First-principles data

Compound  Space group  Functional  Formation energy [eV atom⁻¹]
Pt2Ag  P-3m1  rMS-RPBEl  0.01